Computed values

Calculations on the (010) surface of Ag2HgGeSe3Te in Cm (8.4 Å film) with HSE06 yield an ionization potential (IP) of 6.2 eV.
With r2SCAN, we obtain for LaCu2O4 in I41/a a magnetization M of 0.1 μ_B/atom.
With MS-B86bl, we obtain for ZrFeOs2B2 in Cmmm an electronic density of states near the Fermi level (within about 0.4 eV) of 0.522 states/eV per atom, a spin polarization near the Fermi level of -24.24 % and a maximum spin magnetic moment on a single atom of 1.930 μ_B.
With PBEsol, we obtain for the (010) surface of NbW in Cmmm (4.5 Å film) a surface energy of 2.9 J m⁻².
Calculations on CaRh3Sn2 in #183 with v2-sregTM yield an electronic density of states near the Fermi level (within about 0.4 eV) of 0.493 states/eV per atom.
Calculations on Pb at the Cu position in Ba3Cu2Fe2O5Se2 in #69 (sublattice concentration 1/4) with r2SCAN (remark: not the ground state) yield a substitutional energy of 1.5 eV.
With HSE12s, we obtain for the (100) surface of Pt4Ni3Ga in #139 (d_slab = 5.8 Å) (remark: doubtful: the cells may be in different spin or electronic states, so their differences needn't come from the stated change) an electron work function of 4.7 eV.
With HSE06, we obtain for a neutral Sr-on-Ga antisite defect in Sr3GaO in #221 (40-atom supercell) an electronic density of states near the Fermi level (within about 0.4 eV) of 0.479 states/eV per atom.
Calculations on the (100) surface of YPd2Si2 in #139 (d_slab = 10.2 Å) with PBEsol yield an electron work function of 4.4 eV.
With r2SCAN, we obtain for a neutral Rh vacancy in ordered Ta2.5Nb0.5Rh in #115 (32-atom simulation cell, with respect to the elemental phases) an energy of formation of 5.3 eV.
Calculations on Ti at the Bi position (site 2 of 2) in CuBi4Te7 in #164 (sublattice concentration 1/12) with r2SCAN+D3(BJ) yield a substitutional energy of -1.1 eV.
With MS0, we obtain for LiZrCu3Au in #160 a volume of 15 A^3/atom.